With r2SCAN+rVV10, we obtain for the ligand transfer F* + Si(CH3)4 → CH3* + SiF(CH3)3, which hands CH3 to a top Sr atom (originally bonded to 7 F) on SrF₂ surface with (111) orientation (A = 1.29 nm² per surface cell) a Bader charge of the reacting Sr atom at the transition state of 1.68 e, a Bader charge of the reacting F atom at the transition state of -0.92 e, a Bader charge of the reacting Si atom at the transition state of 3.01 e and a Bader charge of the reacting C atom at the transition state of -0.48 e.